First-principles data

formula	system	method	binding energy Eb of the molybdenum 3d5/2 level with respect to the Fermi energy after calibration to one experimental line [eV]	Mo 3d5/2 BE shift from the substrate signal [eV]
Mo(110) surface with a 1/2 ML (2×1) oxygen overlayer in threefold sites	surface Mo atom (bonded to 2 O and 9 Mo, and to N of the adsorbate; 1.1 Å below the adsorbate-free surface's top heavy atom) beside adsorbed atomic N, coverage 0.89 per nm²	PBEsol ΔSCF on r2SCAN+rVV10 geometries	228.25	0.36